* bare β-Ga2O3(010), B atom (in B2H5; bonded to 4 H and B) of reacted B2H6 (split into B2H5 (on O) and H (on Ga)), coverage 0.73 per nm²: r2SCAN on r2SCAN+rVV10 geometries (remark: the surface is metastable, as it has a lower form; other products may be lower) initial-state Bader charge of B (no core hole) 1.78 e, Bader charge of B with the core hole (hole charge included) -0.19 e, screening electrons gained by the adsorbate with the core hole (Bader count, which overstates charge transfer) 0.19
* zinc blende gallium(III) arsenide, Si_Ga-As_Ga associate, charge +1, atom: Si with 4 As at 2.32 to 2.40 Å, part of the defect: r2SCAN ΔSCF (remark: such values missed their lab check; one k-point can split like atoms by about 0.3 eV; the frozen core may make Si's shifts 10 to 20% too large) Si 2p binding energy minus that of silicon substituting for gallium in charge state +1 -0.21 eV, initial-state term of ΔEB(Si 2p) (reference: Si on the Ga site, defect charge +1) -0.18 eV, final-state screening term in ΔEB(Si 2p) relative to Si_Ga(q = +1) -0.03 eV
* α-cristobalite SiO2(101) with 4.9 single silanols per nm², band of the C-H stretch of CH3 bonded to N (one mode per cell) at the reacting site after the step O-H* + HfCp(NMe2)3 → O-Hf(NMe2)3* + CpH, 1.6 nm² cell: r2SCAN+rVV10 (remark: such values missed their lab check in r2SCAN+rVV10; the product may have lower forms) ω_harm 3143 cm^-1, 0→1 transition wavenumber (Morse oscillator estimate) 3021 cm^-1, harmonic frequency with H replaced by D 2320 cm^-1
* rock-salt-structured MgO with Mg-site Cd substitution (8 in 16 f.u.), one special quasirandom structure, stress-free, space group P1: DFT-PBEsol (remark: not checked against measurements) lowest non-acoustic phonon frequency at the gamma point (32-atom cell, LO-TO splitting omitted) 96 cm^-1, frequency of the highest zone-center optical mode (32 atoms per cell, no LO/TO splitting) 537 cm^-1
* gaseous Zr(allyl)Cl3, name: (allyl)trichlorozirconium: G0W0@ωB97X-D3(BJ)//ωB97X-D3(BJ) (remark: not checked against measurements) ionization energy of occupied level 7, counted from the highest, degenerate levels grouped 13.4 eV, ionization energy of occupied level 8, counted from the highest, degenerate levels grouped 14.4 eV, ionization energy of occupied level 9, counted from the highest, degenerate levels grouped 15.9 eV, ionization energy of occupied level 10, counted from the highest, degenerate levels grouped 17.4 eV, ionization energy of occupied level 11, counted from the highest, degenerate levels grouped 19.7 eV, ionization energy of occupied level 12, counted from the highest, degenerate levels grouped 22.7 eV
* pristine molybdenum (110) substrate, C atom (bonded to H, 2 C and Mo; one of 4 alike) of intact adsorbed Mo(C6H6)2, areal coverage of 0.89 per square nanometer: r2SCAN ΔSCF on r2SCAN+rVV10 geometries (remark: its lab check passed, but had no case like this; partly dissociated, with a bond stretched by over 18%) C 1s core-level binding energy (CLBE, Fermi-level reference, aligned to one measured peak) 283.98 eV
* elemental silicon in Fd-3m, No. 227, Si-site Ta impurity at the 30-degree Shockley partial dislocation, Burgers vector 1/6⟨112⟩, line along ⟨110⟩, glide plane (111), core structure: glide set, with its core atoms paired along the line, one defect per 15.4 Å of line: DFT-r2SCAN (remark: not checked against measurements) charge transition level ε(+1/0) at the dislocation core, relative to the bulk VBM 0.39 eV, bulk defect level (+1/0) above Ev 0.15 eV, bulk defect level (0/-1) above Ev 0.51 eV
* carbon in Fd-3m, No. 227, B_C-Al_C associate, charge +1, nearly C3v symmetry, atom: the defect's B, with 3 C and 1 Al as neighbours: DFT-r2SCAN on-site force constant along the stiffest axis (all other atoms fixed) 42.3 eV/Å², self-force constant along the middle principal axis with the rest of the lattice frozen 41.4 eV/Å², smallest eigenvalue of the on-site force-constant matrix with all other atoms held fixed 31.4 eV/Å²
* amorphous Ga-Zn oxide (Ga:Zn = 1:2), O atom (bonded to 1 Ga and 2 Zn at 1.85 to 1.92 Å), defect-free, quenched sample 6: DFT-r2SCAN (remark: such values missed their lab check; a learned potential made the glass) C_Q(¹⁷O) 4.60 MHz, asymmetry ηQ of the quadrupole coupling tensor 0.41
* c-boron monoarsenide, Ni_B defect, net charge: -1, number of unpaired electrons: 2: PBEsol (partly with r2SCAN force constants) + T-matrix (remark: not checked against measurements; leaves out scattering by the defect's spin or reorientation; from a small supercell, whose images affect the defect strongly; sensitive to a small gap between the defect's levels) lowest frequency of resonant phonon scattering, identified from phase shifts, sharp or broad 1.9 THz
* Te solute at the CSL-matched Cu(111)‖Ru(0001) interface, one solute per 0.72 nm² of interface, lattice-matched at 13:12 surface cells with a 16.1° twist, mismatch strain of -2.7% and -2.7% taken up by Ru: DFT-PBEsol (remark: not checked against measurements; an idealized interface, with no sites tried inside the Ru) lowest segregation energy, referenced to a substitutional site in bulk Cu (negative values favour segregation) -0.45 eV
* N on O's site near the interface of SiO2 on Si(001), d = 5.5 Å from interface 2 into a-SiO2, local coordination 2 × Si: DFT-r2SCAN (remark: one site in one model; shallow levels aren't counted) thermodynamically stable charge state across the entire band gap of Si -1 e
* cluster of 6 Cu atoms on the bare monoclinic WO3(001) surface, lowest-energy structure lying parallel to the surface: r2SCAN+rVV10 (remark: the flat form isn't level) d_min(Cu-Cu) in the cluster 2.27 Å, distance to the nearest surface O atom 1.88 Å, net Bader charge of the cluster 1.83 e, Σm_Hirshfeld over the cluster atoms (spin only) 0.0 μ_B, energy to detach the cluster from the support with its shape held frozen (positive if bound) 7.62 eV
* gas-phase reaction MoH2Cp2 + SiCl(OSiH3)3 → MoH2CpCl + Si(OSiH3)3(cyclo[CHCHCHCHCH]), second reactant: a molecular model of a chloride; surface modeled: silica: transition-state theory with Eckart tunneling on PBE0-D3(BJ)//ωB97X-D3(BJ) (remark: not checked against measurements) log10 rate constant (cm3 molecule-1 s-1, 100 °C, high-P limit) -43.4, log10 rate constant (cm3 molecule-1 s-1, 200 °C, high-P limit) -37.9, log10 rate constant (cm3 molecule-1 s-1, 300 °C, high-P limit) -34.2, log10 rate constant (cm3 molecule-1 s-1, 400 °C, high-P limit) -31.6
* nitrogen-vacancy–hydrogen complex near the interface of Al2O3-capped GaN(0001), 6.2 Å inside GaN from interface 2, Al2O3/GaN on the (000-1) N face: DFT-r2SCAN (remark: one site in one model; not checked against measurements) dissociation energy to interstitial H 5.1 Å inside the GaN, Fermi level at the bottom of the GaN conduction band 1.96 eV
* AlH(CH3)2* → Al(CH3)2* + H* on Al/Ni-terminated NiAl(110) with 3.2 preadsorbed CH2CHCH2 per nm², supercell area of 0.94 nm²: harmonic transition-state theory on optB88-vdW//rev-vdW-DF2 (remark: the same calculation in rev-vdW-DF2 missed its lab check on clean surfaces' barriers) base-10 logarithm of the forward reaction rate constant in s⁻¹ at 200 °C 10.1, base-10 logarithm of the forward reaction rate constant in s⁻¹ at 300 °C 10.7, base-10 logarithm of the forward reaction rate constant in s⁻¹ at 400 °C 11.1, decadic logarithm of the reactive sticking coefficient at 300 °C in the absence of blocking by the layer 0.0
* boron nitride in F-43m, No. 216, Vac_B-O_N associate, charge -1, spin 1/2, about Cs symmetry, nucleus: N with 3 B at 1.47 to 1.49 Å, 2.74 Å from the atom with the most spin, mean of 2 alike: r2SCAN on HSE06 geometries (remark: in a test radical the isotropic part was over 25% off the all-electron value) ¹⁴N isotropic hyperfine coupling constant 13.8 MHz, axial part b of the ¹⁴N hyperfine interaction (A∥ = a_iso + 2b) 6.20 MHz
* gas-phase dissociative ionization e⁻ + BMe2(OPh) → BMe(OPh)⁺ + CH3 + 2 e⁻: B2GP-PLYP-D3(BJ)//ωB97X-D3(BJ) (remark: not checked against measurements) 0 K thermochemical limit for the reaction 10.00 eV
* GaAs:Hg (F-43m, N_Hg = 6.9×10²⁰ cm⁻³, 3.12% of Ga sites), periodically repeated neutral dopants, lattice constants fixed at the undoped r2SCAN values, no SOC: LAK on r2SCAN geometries (remark: not checked against measurements) number of free holes per dopant atom 1
* clean monoclinic ZrO2(-111), ordered monolayer of the thiol C6H5F9S (R-SH → RS* + H*, R = 1H,1H,2H,2H-perfluorohexyl, H* on a surface anion), Γ = 2.25 molecules nm⁻², 1/cell: r2SCAN+rVV10 on rev-vdW-DF2 geometries (remark: this kind of calculation missed its lab check; such changes were mostly too negative) ΔΦ (vacuum level shift, no band bending) -0.35 eV
* dissociation of adsorbed CH3CH(CH3)OH into adsorbed CH3CH(CH2)OH and H on Ir(111) at an EtCp precoverage of 1.9 nm⁻², supercell area of 1.61 nm²: r2SCAN+rVV10//rev-vdW-DF2 (remark: the same calculation in rev-vdW-DF2 missed its lab check on clean surfaces' barriers) activation energy from the adsorbed reactant 0.77 eV
* Rh(CH2CHCH2) + O → Rh(CH2CHCH) + OH reaction with all species adsorbed on Rh(100): r2SCAN+rVV10//rev-vdW-DF2 (remark: the same calculation in rev-vdW-DF2 missed its lab check) activation energy Ea (reference: reactants adsorbed separately) 1.00 eV
* AsIn4P3 in P-43m, No. 215, Pd_i defect, alloy with ordered site occupancies: r2SCAN+rVV10 minimum Pd–P interatomic distance in charge state +1 2.42 Å
* SiH3SiH2SiH2 adsorbed on Si-terminated tetragonal MoSi2(112) precovered with 3.6 (Cp) per nm², supercell area of 1.65 nm²: rev-vdW-DF2 (remark: the layer rearranges into a higher form than its reference, and a lower one may exist; the search may have missed a lower arrangement of the layer) nearest-neighbor distance from adsorbate Si to surface Si 2.40 Å, maximum Si–H bond distance in the adsorbate 1.50 Å, largest Si-Si bond length inside the adsorbate 2.38 Å